Computed values

a shorted capacitor of polar (Pca21) Hf0.5Zr0.5O2 (001) between Ti-ended TiN(111) electrodes, 8 cation planes thick, ordered alloy, rock-salt TiN strained to fit the film, abrupt single-domain model, polarization counted from cubic fluorite, with 1/6 O removed for each outermost cation at its top interface, polarized toward the top interface
functional: spin-polarized r2SCAN+rVV10 on geometries relaxed without spin
remark: the same calculation in HSE06 missed its lab check; a band edge is near the Fermi level in r2SCAN+rVV10, so carriers may spill into the film
electron SBH at the interface on the tail side of the polarization vector: 0.78 eV
E_C − E_F at the interface that the polarisation points towards: 0.29 eV
p-type SBH (polarization away from the interface): 3.81 eV
Φ_p (P pointing toward the interface): 4.29 eV

the reaction cyclo[CH2CH2CH2CHCH2CH2CHCH]* → cod* + H* on Al/Ir-terminated IrAl(110), cod: 1,5-cyclooctadiene
functional: RPBE//rev-vdW-DF2
remark: not checked against measurements
ΔE of reaction with adsorbates at infinite separation: -0.47 eV

bare Ru(0001), surface Ru atom (bonded to 9 Ru, and to 2 C and W of the adsorbate; 0.1 Å above the adsorbate-free surface's top heavy atom) beside intact adsorbed W(CO)6, coverage 0.99 per nm²
functional: r2SCAN ΔSCF on r2SCAN+rVV10 geometries
remark: its lab check passed, but had no case like this; at best metastable, as a reacted form is lower
Ru 3d5/2 core-level binding energy (CLBE, Fermi-level reference, aligned to one measured peak): 279.77 eV
ΔE_B(Ru 3d5/2) relative to the substrate line: -0.22 eV
Ru 3d5/2 core-level shift excluding final-state screening, relative to the same line of the substrate: -0.25 eV
final-state term of ΔE_B(Ru 3d5/2) relative to the substrate peak: 0.03 eV

gaseous AlCl3(CO), name: carbonyltrichloroaluminium
functional: B2GP-PLYP-D3(BJ)//ωB97X-D3(BJ)
remark: not checked against measurements
vertical IP: 11.30 eV
AIE: 10.80 eV
vertical EA: 0.28 eV
adiabatic electron affinity E_ea: 1.58 eV
anion vertical detachment energy: 2.68 eV